First-principles data

Task: estimate the PBEsol result for the (110) surface plane of fcc Cu (film 5.1 angstroms in thickness).
Answer: nearest-neighbor distance averaged over all atoms 2.457 angstrom, slab thickness between the outermost nuclei 3.607 angstrom and minimum interatomic distance 2.457 angstrom

Task: estimate the r2SCAN result for the (11$\bar{2}$0) surface plane of AlInP$_{2}$ in R3m (film 9.9 angstroms in thickness).
Answer: nearest-neighbor distance averaged over all atoms 2.411 angstrom, slab thickness between the outermost nuclei 8.855 angstrom and minimum interatomic distance 2.301 angstrom

Q: What does PBE give for the (100) surface plane of AlGa$_{2}$As$_{3}$ in Imm2 (film 4.1 angstroms in thickness)?
A: The nearest-neighbor distance averaged over all atoms is 2.430 angstrom, the slab thickness between the outermost nuclei is 2.555 angstrom and the minimum interatomic distance is 2.423 angstrom.

Q: What does PBEsol give for the (100) surface plane of Mo$_{2}$Ti$_{2}$CN$_{3}$ in Imm2 (film 4.3 angstroms in thickness)?
A: The nearest-neighbor distance averaged over all atoms is 2.044 angstrom, the slab thickness between the outermost nuclei is 2.807 angstrom and the minimum interatomic distance is 1.974 angstrom.

Q: What does PBEsol give for the (11$\bar{2}$0) surface plane of Cd$_{2}$STe in P3m1 (film 8.7 angstroms in thickness)?
A: The nearest-neighbor distance averaged over all atoms is 2.548 angstrom, the slab thickness between the outermost nuclei is 7.502 angstrom and the minimum interatomic distance is 2.447 angstrom.

Task: estimate the rVV10 result for a 2D slab of BiSnSbSe$_{4}$ in R3m (number of layers: 1).
Answer: nearest-neighbor distance averaged over all atoms 2.938 angstrom, separation of the outermost nuclei along the surface normal 10.64 angstrom and cell parameter a 4.192 angstrom

Task: estimate the PBEsol result for the (010) surface plane of MoWGeSi$_{3}$ in Amm2 (film 4.6 angstroms in thickness).
Answer: nearest-neighbor distance averaged over all atoms 2.532 angstrom, slab thickness between the outermost nuclei 2.836 angstrom and minimum interatomic distance 2.503 angstrom

Q: What does PBEsol give for the (100) surface plane of BiAuTe$_{4}$ in P2/m (film 5.9 angstroms in thickness)?
A: The nearest-neighbor distance averaged over all atoms is 2.826 angstrom, the slab thickness between the outermost nuclei is 3.450 angstrom and the minimum interatomic distance is 2.763 angstrom.

Task: estimate the PBE result for a slab model of the (0001) surface of Ag (~12 Å thick, outermost Ag replaced by In).
Answer: nearest-neighbor distance averaged over all atoms 2.917 angstrom, separation of the outermost nuclei along the surface normal 10.11 angstrom and shortest interatomic distance between a substituted site and the remainder of the film 3.122 angstrom

Q: What does PBEsol give for the (11$\bar{2}$0) surface plane of TaSiC$_{2}$ in P3m1 (film 9.6 angstroms in thickness)?
A: The nearest-neighbor distance averaged over all atoms is 1.910 angstrom, the slab thickness between the outermost nuclei is 8.226 angstrom and the minimum interatomic distance is 1.809 angstrom.

Task: estimate the PBEsol result for the (100) surface plane of BiSr$_{2}$ in I4/mmm (film 7.5 angstroms in thickness).
Answer: nearest-neighbor distance averaged over all atoms 3.409 angstrom, slab thickness between the outermost nuclei 6.346 angstrom and minimum interatomic distance 3.258 angstrom

Q: What does PBEsol give for a (110) film of Cs (about 8 Å thick, with Cd for the outermost Cs)?
A: The nearest-neighbor distance averaged over all atoms is 3.617 angstrom, the separation of the outermost nuclei along the surface normal is 2.983 angstrom and the shortest interatomic distance between a substituted site and the remainder of the film is 4.885 angstrom.

Q: What does PBEsol give for the (10$\bar{1}$0) surface plane of MoVN$_{2}$ in P$\bar{3}$m1 (film 9.6 angstroms in thickness)?
A: The nearest-neighbor distance averaged over all atoms is 2.023 angstrom, the slab thickness between the outermost nuclei is 8.463 angstrom and the minimum interatomic distance is 1.938 angstrom.

Task: estimate the rVV10 result for a 2D slab of CrCuBr$_{4}$ in P2/m (layer count 2).
Answer: nearest-neighbor distance averaged over all atoms 2.564 angstrom, separation of the outermost nuclei along the surface normal 9.076 angstrom and average interlayer distance d 5.982 angstrom

Task: estimate the PBEsol result for the (110) surface plane of RuNi in P4/mmm (film 10.9 angstroms in thickness).
Answer: nearest-neighbor distance averaged over all atoms 2.504 angstrom, slab thickness between the outermost nuclei 8.948 angstrom and minimum interatomic distance 2.469 angstrom

Q: What does PBEsol give for the (11$\bar{2}$0) surface plane of AsP in R3m (film 16.3 angstroms in thickness)?
A: The nearest-neighbor distance averaged over all atoms is 2.352 angstrom, the slab thickness between the outermost nuclei is 14.39 angstrom and the minimum interatomic distance is 2.288 angstrom.

Q: What does PBEsol give for the (100) surface of AgCoAl in I4mm (8.7 Å film)?
A: The nearest-neighbor distance averaged over all atoms is 2.457 angstrom, the slab thickness between the outermost nuclei is 7.825 angstrom and the minimum interatomic distance is 2.287 angstrom.

Q: What does PBEsol give for the (100) surface plane of Ni$_{2}$CoSi$_{6}$ in Immm (film 7.6 angstroms in thickness)?
A: The nearest-neighbor distance averaged over all atoms is 2.307 angstrom, the slab thickness between the outermost nuclei is 5.780 angstrom and the minimum interatomic distance is 2.263 angstrom.

Q: What does PBE give for the (001) surface plane of Al$_{12}$W in Im$\bar{3}$ (film 11.4 angstroms in thickness)?
A: The nearest-neighbor distance averaged over all atoms is 2.705 angstrom, the slab thickness between the outermost nuclei is 10.07 angstrom and the minimum interatomic distance is 2.626 angstrom.

Task: estimate the LDA result for the (11$\bar{2}$0) surface plane of AuAgSSe in R3m (film 6.0 angstroms in thickness).
Answer: nearest-neighbor distance averaged over all atoms 2.354 angstrom, slab thickness between the outermost nuclei 4.872 angstrom and minimum interatomic distance 2.302 angstrom

Q: What does rev-vdW-DF2 give for a 2D slab of Sn$_{2}$SSe in P2$_{1}$/m (number of layers: 1)?
A: The nearest-neighbor distance averaged over all atoms is 2.680 angstrom, the separation of the outermost nuclei along the surface normal is 8.461 angstrom, the cell parameter a is 4.136 angstrom and the lattice parameter b is 4.378 angstrom.

Q: What does r2SCAN+D3(BJ) give for a 2D slab of monoclinic InSe (number of layers: 1)?
A: The nearest-neighbor distance averaged over all atoms is 2.651 angstrom, the separation of the outermost nuclei along the surface normal is 3.378 angstrom, the cell parameter a is 4.037 angstrom and the lattice parameter b is 11.08 angstrom.

Task: estimate the PBE result for the (10$\bar{1}$0) surface plane of MoP in P6$_{3}$/mmc (film 14.0 angstroms in thickness).
Answer: nearest-neighbor distance averaged over all atoms 2.411 angstrom, slab thickness between the outermost nuclei 13.12 angstrom and minimum interatomic distance 2.306 angstrom

Q: What does PBEsol give for the (110) surface plane of Heusler GaMnCo$_{2}$ in Fm$\bar{3}$m (film 8.0 angstroms in thickness)?
A: The nearest-neighbor distance averaged over all atoms is 2.402 angstrom, the slab thickness between the outermost nuclei is 6.315 angstrom and the minimum interatomic distance is 2.348 angstrom.